The (100) facet of TlSe-type InGaSe2 (4.1 Å thick film) was studied in PET-MAD-S 1.6 (machine-learned potential), where its surface formation energy equals 0.30 J/m^2.

The (100) facet of Sr3In2Sn2 [#71] (11.4 Å thick film) was studied in hybrid DFT (HSE06), where its calculated band gap Eg equals 0.00 eV.

A neutral zinc vacancy (12-fold site) in MgCu3Zn9 [#2] (supercell size: 26 atoms) was studied in hybrid DFT (HSE06), where its density of electronic states g(E) within roughly 0.4 eV on either side of the Fermi level equals 0.190 states/eV per atom.

Within DFT-PBEsol, Co23B6 [#225] is found to have a density of electronic states g(E) within roughly 0.4 eV on either side of the Fermi level of 1.087 states/eV per atom, a spin polarization around the Fermi energy of -51.68 % and a highest spin moment of any atom of 1.965 Bohr magnetons.